Computed values

GaAg14Ge in Amm2, neutral N interstitial defect, 32-atom cell by r²SCAN -> mean density of states in a window of roughly ±0.4 eV centred on EF 0.261 states/eV per atom
ThCr2Si2-type Fe2BaAs2, La substituting for Ba, 1 in 5 by PBEsol -> mean density of states in a window of roughly ±0.4 eV centred on EF 0.812 states/eV per atom
Al3MoTi4 in Cm, neutral antisite Ti on the Al sublattice (next to 3 Al, 2 Mo and 7 Ti), 32-atom cell by r²SCAN -> mean density of states in a window of roughly ±0.4 eV centred on EF 0.823 states/eV per atom
FeIr2Pt in I-4m2, Co substituting for Fe, 1 in 8 by r2SCAN+rVV10 -> mean density of states in a window of roughly ±0.4 eV centred on EF 0.777 states/eV per atom, spin polarization around the Fermi energy -8.30 %, net μ_spin per cell 28.69 μB, largest on-site spin moment 3.366 μB
rocksalt ZrC in Fm-3m, Cd substituting for Zr, 25% Cd by optB88-vdW -> mean density of states in a window of roughly ±0.4 eV centred on EF 0.346 states/eV per atom
YTaN2 in P63/mmc, Lu substituting for Y, 1 in 8 by PBEsol+SOC -> mean density of states in a window of roughly ±0.4 eV centred on EF 0.051 states/eV per atom
Al4Ag3Cu3Co4 in P-1 by r²SCAN -> mean density of states in a window of roughly ±0.4 eV centred on EF 0.609 states/eV per atom
Al2EuGe2 in P-3m1, neutral antisite Ge on the Al sublattice, 30-atom cell by PBEsol -> mean density of states in a window of roughly ±0.4 eV centred on EF 1.362 states/eV per atom, spin polarization around the Fermi energy 87.36 %, net μ_spin per cell 41.52 μB, largest on-site spin moment 6.747 μB
Sc4Ru3Pd in P4/mmm, Ag substituting for Pd, 1 in 4 by HSE06 -> mean density of states in a window of roughly ±0.4 eV centred on EF 0.384 states/eV per atom
CoIr2Ti4 in R-3m, neutral Ti-site vacancy (7-fold site), 28-atom cell by HSE03 -> mean density of states in a window of roughly ±0.4 eV centred on EF 0.561 states/eV per atom, spin polarization around the Fermi energy 15.15 %, largest on-site spin moment 1.839 μB
GaZnCu6 in P-6m2, neutral Cu-site vacancy (site 2 of 2), 24-atom cell by r²SCAN -> mean density of states in a window of roughly ±0.4 eV centred on EF 0.271 states/eV per atom
Ga2TiZr2 in C2/m, Nb substituting for Ti, 1 in 7 by r2SCAN+SOC -> mean density of states in a window of roughly ±0.4 eV centred on EF 0.872 states/eV per atom
In4Pd2Sc3 in P-6, neutral antisite Sc on the In sublattice (9-fold site), 27-atom cell by mBEEF -> mean density of states in a window of roughly ±0.4 eV centred on EF 0.537 states/eV per atom
Pt5S5Se4Te in P3m1, neutral S-site vacancy (site 5 of 5), 45-atom cell by HSE06+D3(BJ) -> mean density of states in a window of roughly ±0.4 eV centred on EF 0.182 states/eV per atom
γ′-Co3Ta, Sb substituting for Ta, 12.5% Sb by r2SCAN+rVV10+SOC -> mean density of states in a window of roughly ±0.4 eV centred on EF 0.836 states/eV per atom
MoWSi4C6 in P3m1, neutral C-site vacancy (site 5 of 6), 48-atom cell by PBEsol -> mean density of states in a window of roughly ±0.4 eV centred on EF 0.349 states/eV per atom